Calculations on ScY2Na3S6 (space group C2/m) with r2SCAN shifted to the HSE06 gap yield a direct absorption edge (α = 1 μm⁻¹) of 3.92 eV, a calculated onset energy in excess of the band gap Eg of 0.84 eV, a direct absorption edge (α = 10 μm⁻¹) of 4.01 eV, a coefficient of direct absorption for 589 nm light of 0.00 per μm and a η_max of an ideal 0.5 μm thick solar cell (direct transitions only) of 0.2 %.